## α-In2Se3-type Ga2S3 monolayer, uniform polarization reversal at fixed lattice, starting with the fourfold metal below and sixfold above, s is the path length over all atoms
r2SCAN+rVV10 results
remark: not checked against measurements
height of the middle anion above the metals' mean at s = 0.3 Å: 0.32 Å
height of the middle anion above the metals' mean at s = 0.6 Å: 0.29 Å
height of the middle anion above the metals' mean at s = 0.89 Å: 0.25 Å
height of the middle anion above the metals' mean at s = 1.18 Å: 0.19 Å
height of the middle anion above the metals' mean at s = 1.46 Å: 0.13 Å
height of the middle anion above the metals' mean at s = 1.73 Å: 0.07 Å